Calculated properties

With DFT (r2SCAN), we obtain for germanium (Fd-3m) (in shear on (001) along [100], other stresses relaxed) a d<sub>min</sub>(Ge–Ge) at peak stress (neighbor pairs of the unstrained lattice) of 2.43 Å and a length of the longest original Ge–Ge bond at the stress maximum of 2.56 Å.